Calculated properties

rigid-ion Morse (force field) predicts that Ca₃MgTi₄O₁₂ (space group Pm) has an elastic Debye temperature θD of 747.4 K. r2SCAN predicts that CaScSe₂ (space group P4/mmm) has a formation energy from the elements of -1.99 eV atom⁻¹. PET-OMat-S+D3(BJ) (machine-learned potential) gives KCaBr3 (space group R-3) an atomic volume of 35.3 Å^3/atom. PBEsol predicts that ScHf₄Rh₅ (space group P4/mmm) has an incompressibility of 179 GPa. r2SCAN predicts that zinc replacing aluminum (site 5 of 5) in La₂AuAl₇ (space group C222) (substitution level 1/21) has a DOS near EF (about ±0.4 eV) of 0.274 states/eV per atom. LDA predicts that indium replacing zinc (site 1 of 3) in Cd₅Zn₃Se₆Te₂ (space group R3m) (substitution level 1/9) has a calculated gap between the highest occupied and lowest unoccupied levels of 0.000 eV. optPBE-vdW gives Bi substituting for Ge (next to 6 Hf and 3 Pd) in HfPdGe (space group P31m) (1 in 9) a DOS near EF (about ±0.4 eV) of 0.369 states/eV per atom. r²SCAN+rVV10 predicts that IrRhZnAl (space group F4̄3m) has a DOS near EF (about ±0.4 eV) of 0.266 states/eV per atom.